Calculated properties

Ta-Zn-Sn compound Ta2ZnSn (#47) by DFT (PBE) => mass density 12.47 g/cm^3, mean distance to the closest neighbouring atom 2.837 Å, unit cell dimension a 2.914 Å, b-axis length 4.321 Å, c-axis length 5.774 Å, average distance from the Sn site to its 12 nearest neighbors 2.969 Å